First-principles data

Within LAK, tetragonal Y2SiGeO7 (P4_3, tetragonal) (remark: doubtful: it includes the strain energy of another functional's geometry) is found to have an enthalpy of mixing ΔH_mix from the P43212 end members Y2Ge2O7 and Y2Si2O7 of 1.508 meV per atom.